First-principles data

When hollandite-type MnO2 is calculated with r2SCAN+U, the largest altermagnetic splitting is 0.30 eV, the mean altermagnetic splitting is 0.056 eV and the lead of the best altermagnetic order over the best other is 4.3 meV per magnetic atom.